Computed values

We ran r²SCAN+rVV10 on Sc substituting for Cr (Sc_Cr) in MgCrO3 (magnesium chromium oxide) [R-3, #148] (site fraction 1/8) and found that its density of states within about 0.4 eV of the Fermi level is 0.340 states/eV per atom, its spin polarisation near the Fermi level is 100 %, its net spin moment of the cell is 13 μB and its largest spin moment on one atom is 1.871 μB.